First-principles data

crystal, symmetry, system, functional, remark, result
bare RuAl(110), -, "C atom (bonded to 2 H, N and C) of intact adsorbed EtNH2, coverage 1.00 per nm²", r2SCAN+rVV10, -, shortest bond length C-H 1.09 Å; longest bond length C-H 1.10 Å; bond length C-N 1.48 Å; bond length C-C 1.51 Å; height above the adsorbate-free surface's top heavy atom 3.2 Å
tetragonal O3SrTi, -, "point defect Rh_Ti, total spin moment of 2 μB in the +1 charge state and 1 μB in the 0 charge state", HISS + one-dimensional multiphonon theory with HSE06 coupling, "depends on the cell's size; may include a distortion of the host itself; from an extrapolated curve; near or past the s-wave limit, so it only shows fast capture; such values missed their lab check badly, and real capture can be far faster", direct multiphonon capture cross-section at 300 K (hole capture at charge 0) 1.9e-14 cm²
cubic O3Y2, "Ia-3, No. 206", "N_O–Hf_Y center, charge state -1, C1 symmetry", HSE06 at r2SCAN's lattice, -, bond length N-Hf (at the defect) 2.029 Å
Si2N2O, -, "recoiling N atom, sinoite structure, axes c < b < a, bonded to 3 Si, 200-atom cell at 0 K, kicked about 3° off [-100], 76° from pointing at a bonded neighbour, on a line that passes 0.2 Å from the N atom 3.9 Å ahead, one trajectory after a recoil of 18.8 eV", r²SCAN, not checked against measurements, potential energy over the perfect crystal's (at the trajectory's highest frame) 17.05 eV